Simulation summary

Q: What does r²SCAN + Kubo-Greenwood on PBEsol geometries give for randomly placed Al atoms on Hf sites in HfN in Fm-3m (2.9 per 100 lattice sites, or 6% of the Hf sites, atoms at rest, averaged over directions) (remark: not checked against measurements)?
A: The residual electrical resistivity is 12.0 μΩ-cm and the specific residual resistivity of the defects ρ_0/c is 4.2 μΩ cm per % of sites.